r²SCAN run on Ga₂MgP₄Si (space group Pmn2₁, no. 31) finished: formation energy = -0.51 eV/atom
r²SCAN run on Hf₄N₃Si (space group P6₃/mmc, no. 194), (202̄3) surface finished: γ_surf = 1.93 J/m^2
RPBE run on CrB-type BNi, (110) surface, nonmagnetic calculation finished: WF = 4.62 eV
the study of adsorption in HSE06+D4 (starting from r²SCAN's structures) run on Zn15PdTe15 (space group Pmn21), (010) surface finished: adsorption energy ΔE_O calculated with HSE06+D4 = 1.97 eV, adsorption energy ΔE_S calculated with HSE06+D4 = 0.24 eV, difference in adsorption energies ΔE_ads(O) − ΔE_ads(S) from D4-corrected HSE06 = 1.73 eV
r²SCAN run on Hf₂Li₂MgN₄ (space group P3m1, no. 156), neutral V_N, under nitrogen-rich conditions finished: E_form = 2.68 eV
r²SCAN+D4 run on BiH₂O₄Sc (space group Cm, no. 8) finished: magnetic moment = 0.00 μB per atom
r²SCAN run on HfTi2O6 (space group C2/m) finished: cell volume per atom = 12.3 A^3/atom
r²SCAN run on CdGeIn₂Li₄S₆Te₂ (space group P2, no. 3) finished: formation energy = -0.94 eV/atom
r²SCAN run on BrPS₂Zn₄ (space group Pc, no. 7), (110) surface finished: γ_surf = 0.39 J/m^2
r²SCAN run on Al₂C₂Y (space group P6₃/mmc, no. 194), (0001) surface finished: γ_surf = 1.30 J/m^2
r²SCAN run on F₄₈Mg₈PbSi₇ (space group R3̄, no. 148), (101̄4) surface finished: γ_surf = 0.89 J/m^2
HSEsol run on Ag₇BrCl₄₈Cs₁₆In₈ (space group I4/mmm, no. 139) finished: calculated VBM–CBM gap = 2.42 eV